| Crystal | Space group | Case | Theory | Remark | Result |
|---|---|---|---|---|---|
| C impurity at the Σ5 (310)[001] symmetric tilt grain boundary in face-centered cubic Rh | - | 0.91 nm² per solute atom | RPBE | only its sign in r2SCAN was checked against measurements | Rice-Wang change in the work of separation per solute atom (negative if embrittling) (solute left where the cleavage finds it) -0.48 eV |
| diamond cubic Si | Fd-3m | In on Si's site next to interstitial O, charge 0, spin 1/2, about Cs symmetry, nucleus: O with 2 Si at 1.62 to 1.64 Å, part of the defect, 1.62 Å from the atom with the most spin | PBEsol on HSE06 geometries | - | isotropic ¹⁷O hyperfine coupling a -24.1 MHz; axial ¹⁷O hyperfine coupling b (A∥ = a + 2b) -4.32 MHz; quadrupole coupling eQVzz/h of ¹⁷O -4.76 MHz; net spin on the atom (in its Voronoi cell) 0.034 electrons |
| bare NiSi(010), in the setting Pnma, whose b is the shortest axis | - | N atom (in C6H18N3Si; bonded to 2 C and Si; N-C 1.45 Å, N-Si 1.72 Å) of reacted SiH(NMe2)3 (split into C6H18N3Si (on Si) and H (on Ni)), coverage 0.89 per nm² | PBEsol ΔSCF on r2SCAN+rVV10 geometries | not checked against measurements; the thin slab distorts; the surface is metastable, as it has a lower form; other products may be lower; the hole is probably overscreened in this small cell | core-level N 1s binding-energy shift (relative to N bonded to 2 C and Si in gaseous SiH(NMe2)3, after adding the adsorbate-free surface's work function) 0.14 eV |
| conversion of aqueous [Zn(H2O)6]²⁺ to [Zn(CHO2)(H2O)5]⁺ by uptake of CHO2⁻ and loss of H2O | - | ligand, in any protonation state: formate | PBE0-D3(BJ)/SMD//B3LYP-D4 with 12 explicit outer waters | the same calculation in ωB97M-V/SMD missed its lab check; the method's mean absolute error on like measurements is 2.2 log units | log10 of the binding constant at 25 °C 2.6 |
| reaction Mo(N(CH3)2)* → Mo(CH3NCH2)* + H* on Mo(321) | - | - | harmonic transition-state theory on rev-vdW-DF2 | this method missed its lab check on barriers | log10 of the forward rate constant in s⁻¹ (200 °C) 9.3; log10 of the forward rate constant in s⁻¹ (300 °C) 9.9; log10 of the forward rate constant in s⁻¹ (400 °C) 10.3; log10 of the backward rate constant in s⁻¹ (300 °C, per site at unit coverages) 2.7 |
| polar Pca2₁ HfO2 containing Ba on 9.38% of cation sites together with compensating O-site vacancies on 4.69% of O sites | - | cell relaxed to zero stress, single Hf29Ba3O61 SQS, all units switched together via the tetragonal structure | DFT-PBEsol | the same calculation in r2SCAN+rVV10 missed its lab check; a more distorted form of the stress-free polar phase is lower; the tetragonal structure is no minimum here, so the path may pass by others; real films switch at far lower fields | intrinsic coercive field from the path's steepest slope (forward) 26.1 MV/cm; intrinsic coercive field from the path's steepest slope (backward) 17.8 MV/cm |
| cuprite Cu2O | - | fluorine-on-oxygen substitution | DFT-r2SCAN | - | distance from the F atom to its nearest neighbour, Cu (charge +1) 1.95 Å; displacement of the F atom from the lattice site (charge +1) 0.03 Å; distance from the F atom to its nearest neighbour, Cu (charge 0) 2.11 Å; displacement of the F atom from the lattice site (charge 0) 1.59 Å; distance from the F atom to its nearest neighbour, Cu (charge -1) 2.20 Å; displacement of the F atom from the lattice site (charge -1) 1.71 Å |
| 4H-polytype SiC(000-1) covered by H | - | neutral N atom on C's site, 0.98 nm² simulation cell | HSE06-D3(BJ)//r2SCAN+rVV10 | r2SCAN+rVV10 missed its lab check; its electronic state is in doubt | segregation energy from the fifth atomic layer to the top atomic layer (negative if favourable) 0.64 eV |
| polar Pca2₁ phase of ZrO2 with 18.8 cat.% Ti | - | zero external stress, random alloy modelled by one Zr26Ti6O64 SQS | DFT-PBEsol | not checked against measurements | calculated band gap (counting any defect levels) 2.8 eV |
| N_O in a-In2O3 | - | in place of an O atom that was bonded to four In atoms at 2.10, 2.18, 2.21 and 2.22 Å | DFT-r2SCAN | a learned potential made the glass; not checked against measurements, and a related check on crystals missed; one site in one model | transition level above valence band (+1/-1) 1.01 eV |
| gas-phase ion-pair formation e⁻ + Ta(NtBu) → Ta⁻ + NtBu⁺ (rearranged) + e⁻ | - | - | r2SCAN-D4//ωB97X-D3(BJ) | not checked against measurements; an atom's spin-orbit lowering may be too small | thermochemical threshold energy at 0 K 11.40 eV |
| amorphous In-Ga-Zn oxide (In:Ga:Zn = 1:4:1) | - | O atom (bonded to 1 In, 1 Ga and 1 Zn at 1.88 to 2.13 Å), defect-free, quenched sample 2 | r2SCAN with semicore states | such values missed their lab check; a learned potential made the glass | quadrupole coupling C_Q of ¹⁷O 2.51 MHz |
| free-standing (111) slab of polar orthorhombic (Pca21) ZrO2 with 2 cation layers | - | polar axis ∥ c, H2O adsorbed on both sides (4 per side per 46 Å² cell), the positive side losing 1 H⁺ per cell to the negative side | r2SCAN+rVV10 | not checked against measurements | surface stress along the cell's 7.17 Å edge (positive if tensile) 0.71 N/m; surface stress perpendicular to the cell's 7.17 Å edge (positive if tensile) 0.76 N/m; magnitude of the shear surface stress along the cell's 7.17 Å edge 0.03 N/m |
| single Cu adatom on one layer of pseudomorphic Pt on Ru(0001) | - | - | transition-state theory on RPBE with r2SCAN+rVV10's prefactor | not checked against measurements; the added element's arrangement is assumed | rate per path of hopping in the easiest direction (25 °C) 2.5e+10 s⁻¹; rate per path of hopping in the easiest direction (100 °C) 6.2e+10 s⁻¹ |
| chlorinated monoclinic HfO2(-111), with 9.2 Cl per nm² | - | reaction Hf(hfac)* + 3 Cl* → Hf vacancy + HfCl3(hfac)(g) at a top Hf atom (originally bonded to 4 O and 3 Cl), 1.31 nm² cell | ωB97M-V//r2SCAN+rVV10 | not checked against measurements; includes the strain of a crowded layer; may include a rearrangement of the surface | desorption energy of the etch product 2.34 eV |
| one Ta adatom on free-standing monolayer h-BN with a Stone-Wales defect | - | adsorbed state reached from the upper face, periodic substrate layer of 72 atoms | HSE06+rVV10 on r2SCAN+rVV10 geometries | the atom heals the defect | highest filled level relative to the vacuum (on the atom's side) -4.11 eV; lowest empty level relative to the vacuum (on the atom's side) -2.37 eV |
| elementary step Al(CH2CHCH2)(C2H5)2* → Al(CH2CHCH2)(C2H5)* + C2H5* on CoAl(110) with mixed Al/Co termination | - | - | optB88-vdW//rev-vdW-DF2 | the same calculation in rev-vdW-DF2 missed its lab check; a bond is so stretched that an adsorbate may be little more than its pieces; close to its periodic image, so may depend on the cell's size; the barrier may be far too high, as the path may not begin at the reactant's lowest pose; the path may not begin at the reactant's pose | activation barrier from the adsorbed reactant 0.47 eV |
| pristine MgO (100) facet | - | surface Mg atom (bonded to 5 O, and to O of the adsorbate; 0.1 Å above the adsorbate-free surface's top heavy atom; one of 2 alike) beside reacted acetic acid (split into C2H3O2 (on Mg) and H (on O)), at a coverage of 0.71/nm² | PBEsol ΔSCF on r2SCAN+rVV10 geometries | its calibration, in a metal, may not carry over; other products may be lower | core-level Mg 2p3/2 binding energy (from the vacuum level of the adsorbate-free surface, calibrated to one measured line) 53.65 eV |
| substitutional B on one Al site 2.3 Å below the Al-terminated θ-CuAl2(001) surface | - | boron relaxes away from the ideal site | RPBE on rescaled rev-vdW-DF2 geometries | the same calculation in rev-vdW-DF2 missed its lab check on pure metals; metastable, as a structure with a displaced host atom lies lower | substitution energy (B taken from gaseous BH3 minus 3/2 H2, Al returned to solid Al) 1.16 eV |
| interfacial Ge dangling bond (Si₂Ge back-bonds) at SiO2 on unstrained Si0.25Ge0.75(001) | - | depth in Si0.25Ge0.75 = 0.9 Å, relative to interface 1 | DFT-HSE06 | one site in one model; this method failed its lab check on Si and SiC | vertical level above valence band of Si0.25Ge0.75 (charge 0 to -1) 0.74 eV; relaxation energy after the vertical transition (charge 0 to -1) 0.53 eV; vertical level above valence band of Si0.25Ge0.75 (charge -1 to 0) -0.29 eV; relaxation energy after the vertical transition (charge -1 to 0) 0.50 eV; mass-weighted displacement ΔQ between the charge states (0/-1) 4.9 amu^½ Å |
| the aqueous cleavage of the Si-N bond of Si(NHSiH3)2(OH)-NHSiH3 (a cluster model of silicon nitride) by F⁻ | - | 3 further explicit waters, etchant at 1 mol/L, associative path | B3LYP-D4/C-PCM | this method missed its lab check; ωB97M-V's Si-N barriers are far below those from measured etch rates | Gibbs energy rise at 25 °C (between the two points that set ωB97M-V's barrier) 83.7 kJ/mol |
| one Co atom on free-standing monolayer graphene with a single C vacancy at 4% biaxial stretching | - | at the highest point of the minimum-energy path through the sheet | r2SCAN+rVV10 | the spin state depends on the k-mesh | Hirshfeld moment of Co 0.00 μB; net spin moment 0 μB |
| vitreous Si2N2O | - | reaction Si-O + HF → Si-F + H-O of one molecule with one Si-O bond, single site chosen for a low-energy transition state: bond length 1.63 Å, Si under attack with 3 O and 1 N neighbors, departing O with 2 Si neighbors and a bond angle of 120° | PBE0-D3(BJ) on r2SCAN+rVV10 geometries | the same calculation in r2SCAN+rVV10 missed its lab check on reaction energies; a learned potential made the glass; the attacked bond doesn't fully break | reaction energy (from the free gas and the empty glass, negative if favourable) -0.99 eV |
| 4H-SiC | P63mc | Se on C's site, 4H polytype, hexagonal (h) C site, charge +2, no free-carrier scattering, 1e20 defects/cm³, averaged over directions | PBEsol (partly with r2SCAN force constants) + T-matrix and Boltzmann transport | the same calculation in r2SCAN missed its lab check on dopants that give free carriers; the defect's scattering is probably a little low | lattice thermal conductivity at 300 K (with only the defect's force-constant change) 301 W/(m K) |